Simulation summary

Crystal & Space group & System & Functional & Result \\
\hline
AcCoOsO6 & P312 & neutral O vacancy, 27-atom cell & r2SCAN+rVV10 & N(E) within ~0.4 eV of E$_{F}$ 0.250 states/eV per atom; highest spin moment of any atom 1.477 μB \\
Hf5GaSb3 & P63/mcm & Sn substituting for Sb, 1 in 12 & r²SCAN & N(E) within ~0.4 eV of E$_{F}$ 0.375 states/eV per atom \\
Fe6Ga2N & P4/mmm & O substituting for N, 1 in 4 & r²SCAN & N(E) within ~0.4 eV of E$_{F}$ 0.557 states/eV per atom; near-E$_{F}$ spin polarization -50.57 %; M$_{tot}$ per cell 60.4 μB; highest spin moment of any atom 2.820 μB \\
HfIrPdSc & F$\bar{4}$3m & - & r2SCAN+D3(BJ) & N(E) within ~0.4 eV of E$_{F}$ 0.595 states/eV per atom \\
TaNb3C2 & Pmn21 & - & r2SCAN+rVV10 & N(E) within ~0.4 eV of E$_{F}$ 0.308 states/eV per atom \\
Ge$_{3}$Mg$_{6}$Si & Amm2 & - & LDA & N(E) within ~0.4 eV of E$_{F}$ 0.288 states/eV per atom \\
MAX-phase GaNTi$_{2}$ & - & In incorporated on the Ti sublattice, 6.25% In & PBEsol & N(E) within ~0.4 eV of E$_{F}$ 0.442 states/eV per atom \\
Al$_{2}$MgPt$_{9}$ & P4/mmm & - & rev-vdW-DF2 & N(E) within ~0.4 eV of E$_{F}$ 0.652 states/eV per atom \\
Cs$_{2}$F$_{6}$RbTi & I4/m & O incorporated on the F sublattice (6-fold site), 1 in 18 & PBEsol & N(E) within ~0.4 eV of E$_{F}$ 0.336 states/eV per atom; near-E$_{F}$ spin polarization 88.90 %; M$_{tot}$ per cell 2 μB; highest spin moment of any atom 0.681 μB \\
WPd12Sn3 & P4/mmm & - & LDA & N(E) within ~0.4 eV of E$_{F}$ 0.518 states/eV per atom \\
Ru2Al3 & I4/mmm & Fe substituting for Al (next to 6 Al and 8 Ru), 1 in 15 & r2SCAN+rVV10 & N(E) within ~0.4 eV of E$_{F}$ 0.307 states/eV per atom; near-E$_{F}$ spin polarization 0.94 %; M$_{tot}$ per cell 3.135 μB; highest spin moment of any atom 3.157 μB \\
TiNi3Si4 & Pmc21 & Sb substituting for Si (site 3 of 4), 12.5% Sb & PBEsol & N(E) within ~0.4 eV of E$_{F}$ 0.434 states/eV per atom \\
GeNi$_{3}$ & P6$_{3}$/mmc & - & HSE06 & N(E) within ~0.4 eV of E$_{F}$ 0.413 states/eV per atom \\
V2Pd & Fd-3m & neutral N interstitial, 24-atom cell & AM05 & N(E) within ~0.4 eV of E$_{F}$ 0.945 states/eV per atom \\
GeN$_{2}$SiV$_{4}$ & P$\bar{6}$m2 & Ga incorporated on the Ge sublattice, 1 in 4 & r2SCAN+D3(BJ) & N(E) within ~0.4 eV of E$_{F}$ 0.720 states/eV per atom \\
As$_{6}$La$_{5}$Y & C2/m & neutral Y self-interstitial, 36-atom cell & AM05 & N(E) within ~0.4 eV of E$_{F}$ 0.257 states/eV per atom \\
Ti5Ga2N3 & R-3m & Hf substituting for Ti (site 1 of 3), 20% Hf & r²SCAN & N(E) within ~0.4 eV of E$_{F}$ 0.434 states/eV per atom \\
C$_{3}$Nb$_{2}$VW & R3m & neutral Nb monovacancy (3-fold site), 28-atom cell & HSE03 & N(E) within ~0.4 eV of E$_{F}$ 0.406 states/eV per atom \\
ZrTi3Pt4Si4 & Pm & neutral Ti vacancy (site 2 of 3), 24-atom cell & optB88-vdW & N(E) within ~0.4 eV of E$_{F}$ 0.559 states/eV per atom \\
Pt3Ag3Te8 & R-3m & - & HSE06 & N(E) within ~0.4 eV of E$_{F}$ 0.373 states/eV per atom \\
AlCo$_{2}$Si$_{2}$ & P$\bar{3}$m1 & - & r2SCAN+rVV10 & N(E) within ~0.4 eV of E$_{F}$ 0.315 states/eV per atom \\
Fe$_{6}$GeSi & P4/mmm & neutral Fe-on-Ge antisite defect, 32-atom cell & SCAN+rVV10 & N(E) within ~0.4 eV of E$_{F}$ 0.541 states/eV per atom; near-E$_{F}$ spin polarization -25.99 %; M$_{tot}$ per cell 59.73 μB; highest spin moment of any atom 2.768 μB \\
MoTaW$_{2}$ & Immm & neutral Ta monovacancy, 36-atom cell & r²SCAN & N(E) within ~0.4 eV of E$_{F}$ 0.516 states/eV per atom \\
AuGe$_{2}$Zr & P4/nmm & - & r²SCAN & N(E) within ~0.4 eV of E$_{F}$ 0.418 states/eV per atom \\